Calculated properties

Q: What does r2SCAN give for InMgPt (space group #216) (remark: doubtful)?
A: The mixing enthalpy with respect to Fm-3m PtIn$_2$ and Fm-3m PtMg$_2$ is -52.01 meV per atom.